Calculated properties

hexagonal molybdenum phosphide; AM05; resistivity times mean free path, ρλ (in the basal plane) 12.37 10⁻¹⁶ Ω m²; resistivity times mean free path, ρλ (along c) 8.876 10⁻¹⁶ Ω m²
ZrNi2In3 (P6/mmm); DFT (PBEsol); resistivity times mean free path, ρλ (in the basal plane) 14.45 10⁻¹⁶ Ω m²; resistivity times mean free path, ρλ (along c) 17.04 10⁻¹⁶ Ω m²; Poisson's ratio (Hill average) 0.303; longitudinal speed of sound in a polycrystal 4.731 km/s; transverse speed of sound in a polycrystal 2.517 km/s; elastic Debye temperature 319.2 K
PdAgN2 (R-3m); r2SCAN meta-GGA; resistivity times mean free path, ρλ (in the basal plane) 9.384 10⁻¹⁶ Ω m²; resistivity times mean free path, ρλ (along c) 10.61 10⁻¹⁶ Ω m²
intermetallic TiAu (P4/mmm); DFT (PBEsol); resistivity times mean free path, ρλ (in the basal plane) 4.964 10⁻¹⁶ Ω m²; resistivity times mean free path, ρλ (along c) 7.761 10⁻¹⁶ Ω m²
intermetallic Rh2Cu (I4/mmm), keeping the Au2Cu lattice; DFT (PBEsol); resistivity times mean free path, ρλ (in the basal plane) 5.929 10⁻¹⁶ Ω m²; resistivity times mean free path, ρλ (along c) 8.248 10⁻¹⁶ Ω m²
ScPt2Sn (P4/mmm); r2SCAN meta-GGA; resistivity times mean free path, ρλ (in the basal plane) 13.65 10⁻¹⁶ Ω m²; resistivity times mean free path, ρλ (along c) 7.276 10⁻¹⁶ Ω m²
palladium (R-3m); r2SCAN+rVV10; resistivity times mean free path, ρλ (in the basal plane) 3.965 10⁻¹⁶ Ω m²; resistivity times mean free path, ρλ (along c) 7.891 10⁻¹⁶ Ω m²; energy relative to the fcc structure 21.82 meV/atom
Co2AlGe2 (cobalt aluminum germanide) (P-3m1); DFT (PBEsol); resistivity times mean free path, ρλ (in the basal plane) 13.65 10⁻¹⁶ Ω m²; resistivity times mean free path, ρλ (along c) 21.38 10⁻¹⁶ Ω m²; Poisson's ratio (Hill average) 0.297; longitudinal speed of sound in a polycrystal 5.905 km/s; transverse speed of sound in a polycrystal 3.171 km/s; elastic Debye temperature 445.9 K
BaAuGe (P-6m2); DFT (PBEsol); resistivity times mean free path, ρλ (in the basal plane) 12.38 10⁻¹⁶ Ω m²; resistivity times mean free path, ρλ (along c) 41.68 10⁻¹⁶ Ω m²
ordered ScTe0.5Se0.5 (P-6m2), uniaxial strain ε = +3% along [0001]; DFT (PBEsol); resistivity times mean free path, ρλ (in the basal plane) 19.66 10⁻¹⁶ Ω m²; resistivity times mean free path, ρλ (along c) 14.97 10⁻¹⁶ Ω m²; energy relative to the unstrained cell 5.239 meV/atom; uniaxial stress, positive in tension 2.152 GPa
intermetallic AgIrZn2 (I-4m2), keeping the MgIrZn2 lattice; r2SCAN meta-GGA; resistivity times mean free path, ρλ (in the basal plane) 12.52 10⁻¹⁶ Ω m²; resistivity times mean free path, ρλ (along c) 7.836 10⁻¹⁶ Ω m²
Hf2GaC (hafnium gallium carbide) (R-3m), keeping the Ti2GaC lattice; r2SCAN meta-GGA; resistivity times mean free path, ρλ (in the basal plane) 11.47 10⁻¹⁶ Ω m²; resistivity times mean free path, ρλ (along c) 20.40 10⁻¹⁶ Ω m²
InGa2 (I4/mmm); DFT (PBEsol); resistivity times mean free path, ρλ (in the basal plane) 6.161 10⁻¹⁶ Ω m²; resistivity times mean free path, ρλ (along c) 7.556 10⁻¹⁶ Ω m²
barium pernitride (I4/mmm); GAM; resistivity times mean free path, ρλ (in the basal plane) 16.55 10⁻¹⁶ Ω m²; resistivity times mean free path, ρλ (along c) 7.663 10⁻¹⁶ Ω m²
WRuSi2 (tungsten ruthenium silicide) (P-6m2); r2SCAN meta-GGA; resistivity times mean free path, ρλ (in the basal plane) 11.56 10⁻¹⁶ Ω m²; resistivity times mean free path, ρλ (along c) 25.14 10⁻¹⁶ Ω m²
intermetallic SrLa (P-3m1); DFT (PBEsol); resistivity times mean free path, ρλ (in the basal plane) 26.82 10⁻¹⁶ Ω m²; resistivity times mean free path, ρλ (along c) 28.27 10⁻¹⁶ Ω m²; Poisson's ratio (Hill average) 0.293; longitudinal speed of sound in a polycrystal 2.696 km/s; transverse speed of sound in a polycrystal 1.460 km/s; elastic Debye temperature 139.3 K
intermetallic Ta2RuAl3 (R-3m); DFT (PBEsol); resistivity times mean free path, ρλ (in the basal plane) 10.23 10⁻¹⁶ Ω m²; resistivity times mean free path, ρλ (along c) 16.26 10⁻¹⁶ Ω m²; Poisson's ratio (Hill average) 0.267; longitudinal speed of sound in a polycrystal 5.791 km/s; transverse speed of sound in a polycrystal 3.267 km/s; elastic Debye temperature 437.3 K
CaCuNiP2 (I-4m2); DFT (PBEsol); resistivity times mean free path, ρλ (in the basal plane) 17.62 10⁻¹⁶ Ω m²; resistivity times mean free path, ρλ (along c) 15.65 10⁻¹⁶ Ω m²; Poisson's ratio (Hill average) 0.243; longitudinal speed of sound in a polycrystal 6.503 km/s; transverse speed of sound in a polycrystal 3.788 km/s; elastic Debye temperature 515.3 K
MgYNi2Si2 (magnesium yttrium nickel silicide) (P-3m1); DFT (PBEsol); resistivity times mean free path, ρλ (in the basal plane) 8.863 10⁻¹⁶ Ω m²; resistivity times mean free path, ρλ (along c) 16.99 10⁻¹⁶ Ω m²; Poisson's ratio (Hill average) 0.264; longitudinal speed of sound in a polycrystal 6.386 km/s; transverse speed of sound in a polycrystal 3.614 km/s; elastic Debye temperature 481.8 K
silicon arsenide (I4mm); DFT-LDA; resistivity times mean free path, ρλ (in the basal plane) 7.889 10⁻¹⁶ Ω m²; resistivity times mean free path, ρλ (along c) 54.72 10⁻¹⁶ Ω m²
InNiSn (P4/nmm); DFT (PBEsol); resistivity times mean free path, ρλ (in the basal plane) 11.57 10⁻¹⁶ Ω m²; resistivity times mean free path, ρλ (along c) 17.46 10⁻¹⁶ Ω m²; Poisson's ratio (Hill average) 0.291; longitudinal speed of sound in a polycrystal 4.146 km/s; transverse speed of sound in a polycrystal 2.253 km/s; elastic Debye temperature 280.1 K
intermetallic ZrAgSn (P6_3mc); DFT (PBEsol); resistivity times mean free path, ρλ (in the basal plane) 62.52 10⁻¹⁶ Ω m²; resistivity times mean free path, ρλ (along c) 12.62 10⁻¹⁶ Ω m²; Poisson's ratio (Hill average) 0.292; longitudinal speed of sound in a polycrystal 4.582 km/s; transverse speed of sound in a polycrystal 2.484 km/s; elastic Debye temperature 303.5 K
ScZrLiZn (P4mm); r2SCAN meta-GGA; resistivity times mean free path, ρλ (in the basal plane) 24.13 10⁻¹⁶ Ω m²; resistivity times mean free path, ρλ (along c) 24.05 10⁻¹⁶ Ω m²
Ti3AuAl2 (P4/mmm); DFT (PBEsol); resistivity times mean free path, ρλ (in the basal plane) 7.889 10⁻¹⁶ Ω m²; resistivity times mean free path, ρλ (along c) 17.20 10⁻¹⁶ Ω m²; Poisson's ratio (Hill average) 0.289; longitudinal speed of sound in a polycrystal 5.632 km/s; transverse speed of sound in a polycrystal 3.065 km/s; elastic Debye temperature 404.9 K
intermetallic RuPt (P-6m2); r2SCAN meta-GGA; resistivity times mean free path, ρλ (in the basal plane) 5.360 10⁻¹⁶ Ω m²; resistivity times mean free path, ρλ (along c) 5.225 10⁻¹⁶ Ω m²
Sr2NiZnN (strontium nickel zinc nitride) (P4/mmm); DFT (PBEsol); resistivity times mean free path, ρλ (in the basal plane) 21.98 10⁻¹⁶ Ω m²; resistivity times mean free path, ρλ (along c) 6.408 10⁻¹⁶ Ω m²; Poisson's ratio (Hill average) 0.276; longitudinal speed of sound in a polycrystal 4.594 km/s; transverse speed of sound in a polycrystal 2.556 km/s; elastic Debye temperature 310.0 K
Ta2AlC (tantalum aluminum carbide) (R3m), keeping the V2AlC lattice; r2SCAN meta-GGA; resistivity times mean free path, ρλ (in the basal plane) 9.617 10⁻¹⁶ Ω m²; resistivity times mean free path, ρλ (along c) 45.15 10⁻¹⁶ Ω m²
intermetallic MoCu3Zn2 (P4/mmm); DFT (PBEsol); resistivity times mean free path, ρλ (in the basal plane) 6.659 10⁻¹⁶ Ω m²; resistivity times mean free path, ρλ (along c) 12.95 10⁻¹⁶ Ω m²; Poisson's ratio (Hill average) 0.351; longitudinal speed of sound in a polycrystal 5.077 km/s; transverse speed of sound in a polycrystal 2.433 km/s; elastic Debye temperature 350.0 K
intermetallic MgAgZn2 (I4/mmm); r2SCAN meta-GGA; resistivity times mean free path, ρλ (in the basal plane) 10.13 10⁻¹⁶ Ω m²; resistivity times mean free path, ρλ (along c) 14.37 10⁻¹⁶ Ω m²
ordered Ba0.5Sr0.5 (P-6m2); DFT (PBEsol); resistivity times mean free path, ρλ (in the basal plane) 37.89 10⁻¹⁶ Ω m²; resistivity times mean free path, ρλ (along c) 22.43 10⁻¹⁶ Ω m²
intermetallic SrPdCuZn (R3m); DFT (PBEsol); resistivity times mean free path, ρλ (in the basal plane) 10.47 10⁻¹⁶ Ω m²; Poisson's ratio (Hill average) 0.304; longitudinal speed of sound in a polycrystal 3.778 km/s; transverse speed of sound in a polycrystal 2.006 km/s; elastic Debye temperature 242.5 K
intermetallic CaTaIr2Al (I-4m2); DFT (PBEsol); resistivity times mean free path, ρλ (in the basal plane) 15.28 10⁻¹⁶ Ω m²; resistivity times mean free path, ρλ (along c) 13.19 10⁻¹⁶ Ω m²; Poisson's ratio (Hill average) 0.378; longitudinal speed of sound in a polycrystal 4.265 km/s; transverse speed of sound in a polycrystal 1.890 km/s; elastic Debye temperature 238.2 K